Calculated properties

Within r2SCAN+rVV10, ZnHgMg2Te4 (space group I-4, no. 82) is found to have an E_f of -0.67 eV per atom.